r2SCAN molecular dynamics run on initially clean Al(111) surface with Br at a coverage of 1.2 × 10¹⁴ cm⁻², recoil ejection of Br from the surface, kick along the outward normal to the Br atom, which has 1 Br-Al bond to the surface and is outermost, 0.83 nm² cell at 0 K, one trajectory after a recoil of 3.66 eV, the departing fragment being the kicked atoms with any ligands that hung on them, less any that have broken away finished: sphere-projected magnetic moment of the leaving fragment at 17.5 fs = 0.00 Bohr magnetons, sphere-projected magnetic moment of the leaving fragment at 38.52 fs = 0.00 Bohr magnetons, sphere-projected magnetic moment of the leaving fragment at 61.86 fs = 0.00 Bohr magnetons, sphere-projected magnetic moment of the leaving fragment at 94.65 fs = 0.00 Bohr magnetons, sphere-projected magnetic moment of the leaving fragment at 147.63 fs = 0.00 Bohr magnetons, sphere-projected magnetic moment of the leaving fragment at 178.79 fs = 0.00 Bohr magnetons